Calculated properties

an unsupported 6-cation-layer slab model of the rutile (P42/mnm) TiO2 (100) surface (2×2 cell, with 8 H2O taken up on each face per 54 Å² cell) was studied in PBEsol on r²SCAN+rVV10 geometries (remark: not checked against measurements; these methods wrongly put other TiO2 phases below rutile), where its ΔE vs. bulk rutile (P42/mnm) + free H2O at 0 K equals -323.9 meV per cation.